Calculated properties

In3Ag13 (Amm2) by r2SCAN (remark: doubtful) → density of states within about 0.4 eV of the Fermi level 0.252 states/eV per atom